First-principles data

DFT (r2SCAN) predicts that cubic CaSrCs$_2$Br$_6$ (Fm$\bar{3}$m) has a lowest optical phonon at the zone centre (negative if imaginary) of -26.75 cm⁻¹.
hybrid DFT (HSE06) predicts that trigonal BiPbPtO$_6$ (P312) ((0001) in-plane biaxial strain of +1.2%) has a lowest optical phonon at the zone centre (negative if imaginary) of 82.99 cm⁻¹.
DFT (r2SCAN) predicts that orthorhombic Au$_3$AgTa$_6$ (Amm2) has a lowest optical phonon at the zone centre (negative if imaginary) of 54.92 cm⁻¹.
rVV10 predicts that rhombohedral In$_2$As$_2$STe$_5$ (R3m) (lattice parameters set to Bi$_2$As$_2$STe$_5$ values) has a lowest optical phonon at the zone centre (negative if imaginary) of -38.38 cm⁻¹.
DFT (r2SCAN) predicts that tetragonal NiRu$_2$Y$_3$ (P4/mmm) ((110) in-plane biaxial strain of -1%) has a lowest optical phonon at the zone centre (negative if imaginary) of 64.07 cm⁻¹.
PET-MAD-S 1.6+D3(BJ) (machine-learned potential) gives Rb2AuH5 (I4mm) (+2.4% biaxial strain in the (001) plane) a lowest optical phonon at the zone centre (negative if imaginary) of 72.85 cm⁻¹.
DFT-PBEsol predicts that rhombohedral Ge$_2$C$_3$ (R3m) has a lowest optical phonon at the zone centre (negative if imaginary) of 100.8 cm⁻¹.
PET-OMAD-S (machine-learned potential) predicts that BePbSb2 (I-42d) (-1% biaxial strain in the (100) plane) has a lowest optical phonon at the zone centre (negative if imaginary) of 44.86 cm⁻¹.
DFT-PBEsol predicts that ThCr2Si2-type Ni$_2$LaAs$_2$ ((001) in-plane biaxial strain of +1.5%) has a lowest optical phonon at the zone centre (negative if imaginary) of -42.58 cm⁻¹.
HISS gives monoclinic ZrTiSr$_2$O$_6$ (C2/m) a lowest optical phonon at the zone centre (negative if imaginary) of 55.26 cm⁻¹.
PET-OMAD-S (machine-learned potential) gives monoclinic GaInCu$_2$Se$_2$Te$_2$ (C2) ((001)-plane biaxial strain: +3%, cell clamped out of plane) a lowest optical phonon at the zone centre (negative if imaginary) of 55.42 cm⁻¹.
hybrid DFT (HSE06) gives tetragonal Pt$_3$Ir$_5$ (P4/mmm) a lowest optical phonon at the zone centre (negative if imaginary) of 49.30 cm⁻¹.
PET-OMat-S (machine-learned potential) gives Hf2Zr2CN3 (P4mm) a lowest optical phonon at the zone centre (negative if imaginary) of 110.2 cm⁻¹.
DFT-PBEsol predicts that trigonal Al$_2$InNAs$_2$ (P3m1) ((0001) in-plane biaxial strain of -0.5%) has a lowest optical phonon at the zone centre (negative if imaginary) of 51.41 cm⁻¹.
DFT-PBEsol predicts that trigonal GaIn$_2$La$_3$ (P$\bar{3}$m1) (under uniaxial strain of -0.75% in the [11$\bar{2}$0] direction) has a lowest optical phonon at the zone centre (negative if imaginary) of 59.25 cm⁻¹.
PET-OMat-S (machine-learned potential) gives Ta4N3 (I4/mmm) (+2.4% uniaxial strain along [001], other dimensions held) a lowest optical phonon at the zone centre (negative if imaginary) of 82.16 cm⁻¹.